Simulation summary

According to HSE, CaLiBi (space group I4/mmm) (on the lattice of CaMgBi) has a lowest optical phonon at the zone centre (negative if imaginary) of 48.95 cm⁻¹.
At the r²SCAN level, Ga₅AlP₂As₄ (space group R3) (+3.6% uniaxial strain along [1-100], other dimensions held) shows a calculated smallest direct gap of 0.945 eV.
According to r²SCAN, Pt₂Al₃ (space group I4/mmm) (on the lattice of Ru2Al3) has a mean distance to the nearest neighbour of 2.544 Å and a mean distance from the Pt site to its 14 nearest neighbours of 2.780 Å.
According to HSEsol, Cu₅Ga (space group Cmmm) (+2% biaxial strain in the (001) plane) has a lowest optical phonon at the zone centre (negative if imaginary) of 121.6 cm⁻¹.
According to r²SCAN, Ge2SO3 (space group P21) has a static permittivity of 6.4.
At the PBE0 level, Sn₂Ge₂STe₃ (space group R3m) (+3% biaxial strain in the (0001) plane) shows a calculated band gap of 1.31 eV.
According to SevenNet-l3i5 (machine-learned potential), SrMgOTe (space group P6₃mc) has a bulk modulus of 40 GPa.
At the r2SCAN+rVV10+SOC level, Ru₂Al₃ (space group I4/mmm) (-2% uniaxial strain along [100]) shows a density of states within about 0.2 eV of the Fermi level of 0.257 states/eV per atom, an energy relative to the unstrained cell of 4.861 meV/atom and a uniaxial stress, positive in tension of -6.041 GPa.
According to HISS, IrIn₂ (space group C2/m) has a calculated band gap of 0.00 eV.
According to DFT-LDA, NiSe (space group Fm3̄m) has a density of states within about 0.4 eV of the Fermi level of 0.730 states/eV per atom and a highest zone-centre vibration of the computed cell of 189.1 cm⁻¹.
According to GGA-PBEsol, Al₃InPAsSb₂ (space group Amm2) has a bulk modulus of 61 GPa.
According to HSE06+D3(BJ), SbSeCl (space group P21/m) (on the lattice of AsSeCl) (remark: without LO-TO splitting) has a top optical phonon of 259 cm-1.